gamma-MoC in P-6m2, Li_Mo, 1/18 substitution by DFT (r2SCAN) -> average DOS within approximately ±0.4 eV of the Fermi level 0.279 states/eV per atom